Crystal & Symmetry & System & Theory & Remark & Result \\
\hline
reaction Rh(EtCp)(cod)* → Rh(EtCp)* + cod* on Rh(211) precovered with 11.2 H per nm² & - & 1.78 nm² cell, cod: 1,5-cyclooctadiene & rev-vdW-DF2 & the barrier may be too high, as the path starts above the reactants' lowest state; a lower path, on which other bonds change too, may exist; DFT didn't follow the whole path & Rh-C bond length in the transition state (breaking bond) 2.23 angstrom; magnitude of the imaginary frequency at the transition state in the rigid-slab approximation 57 cm⁻¹; net charge on the adsorbate at the saddle point (Bader partitioning) -0.03 e; ΔZPE‡ (forward) -0.10 eV \\
zinc-blende GaP & F-43m & Te on P's site next to interstitial H, charge +1, spin 1/2, about Cs symmetry, nucleus: Ga with 4 P at 2.36 to 2.62 Å, with the most spin & DD-PBE0 on HSE06 geometries & this charge is never the stable one & net spin within the atom's Voronoi cell 0.240 electrons \\
In-Ga-Zn oxide (amorphous, 1:4:1 metal atomic ratio) & - & O atom (bonded to 1 In and 2 Ga; 3.44 Å from the defect) at an O vacancy holding one H (charge -1; as H on metal; the missing O was bonded to 3 Ga; nearest metals Ga at 1.7 Å, Ga at 1.7 Å, Ga at 1.7 Å, Ga at 3.5 Å and Ga at 3.7 Å) & LAK on r2SCAN geometries & such values missed their lab check; a learned potential made the glass; metals trap two of the electrons, and in HSE06 such forms are almost never as stable as charge +1 & C_Q(¹⁷O) 4.84 MHz \\
clean Ga-adatom GaN(000$\bar{1}$)-(2×2) surface & - & neutral Ca atom on Ga's site, 1.05 nm² simulation cell & rev-vdW-DF2//r2SCAN+rVV10 & r2SCAN+rVV10 missed its lab check; the polar slab has an unscreened field & ΔE$_{seg}$ from atomic layer 6 (top layer = 1) to a substitutional adatom site, negative if favourable -4.07 eV; total-energy difference E$_{2nd}$ layer − E$_{6th}$ layer -2.42 eV; segregation energy from the sixth to the fourth atomic layer, negative if favourable -0.17 eV \\
short-circuited LaNiO$_{3}$/KNbO$_{3}$/LaNiO$_{3}$ (001) capacitor with a tetragonal P4mm film and LaO-terminated electrodes & - & 17 cation planes thick, ending in NbO2, cubic perovskite LaNiO3 strained to fit the film, started as one domain, polarity named as it started, planes counted from the interface that the polarization points away from & r2SCAN+rVV10 & not checked against measurements; the film split into two opposed domains, so its polarization and field are only means & DOS at the Fermi level in cation layer 13 0.79 per eV per cation; DOS at the Fermi level in cation layer 14 0.0085 per eV per cation; DOS at the Fermi level in cation layer 15 0.49 per eV per cation; DOS at the Fermi level in cation layer 16 0.0056 per eV per cation; DOS at the Fermi level in cation layer 17 0.48 per eV per cation \\
elementary step Hf(NH)I$_{3}$* → HfNI$_{3}$* + H* at the Hf/N-terminated (100) surface of HfN & - & - & r2SCAN+rVV10//rev-vdW-DF2 & the same calculation in rev-vdW-DF2 missed its lab check & E$_{TS}$ − E$_{IS}$, with the adsorbed reactant as initial state 1.79 eV \\
bilayer of SnSSe (S-Sn-Se from the bottom) in AbC AbC stacking & - & site order: bottom to top, uppercase = anion & HSE06 on r2SCAN+rVV10 geometries & not checked against measurements & valence band maximum at 0.04 of the way from Γ to M relative to the upper vacuum level -6.340 eV; wavefunction weight on layer 1 from the bottom at the valence band edge E$_{v}$ 99 %; wavefunction weight on layer 2 from the bottom at the valence band edge E$_{v}$ 1 %; CBM energy at the M point referenced to the top-surface vacuum level -4.866 eV; CBM weight on layer 1 from the bottom 9 %; CBM weight on layer 2 from the bottom 91 % \\
In-Ga-Zn oxide (amorphous, 5:1:6 metal atomic ratio) & - & In atom (neighbours O at 2.06, 2.10, 2.16, 2.23 and 2.37 Å; nearest metal Zn at 3.14 Å; 4.61 Å from the defect) at an O vacancy (charge +1; the missing O was bonded to 2 In and 2 Zn; nearest metals Zn at 2.1 Å, In at 2.1 Å, Zn at 2.2 Å, In at 2.3 Å and Ga at 3.7 Å) & HSE06 on r2SCAN geometries & not checked against measurements; a learned potential made the glass; the structure isn't a minimum in HSE06; it may ionize in a larger cell; this method's Ga and In couplings were 30 to 70% too small in two measured radicals; the isotropic part lacks core polarization; this form is never the stable one in HSE06 & ¹¹⁵In Fermi contact hyperfine coupling 137 MHz; ¹¹⁵In HFCC (smallest-magnitude principal component) 135 MHz; principal value of A(¹¹⁵In) with the second-largest magnitude 135 MHz; ¹¹⁵In hyperfine interaction along the principal axis of strongest coupling 140 MHz \\